DFT results

La$_{3}$CuO$_{6}$ (space group P2/m) | GGA-PBEsol | V/N: 14.5 Å³/atom
orthorhombic BeSiN$_{2}$, biaxially strained by +1.5% in the (001) plane, cell otherwise fixed | rSCAN | effective mass of electrons: 0.48 m_e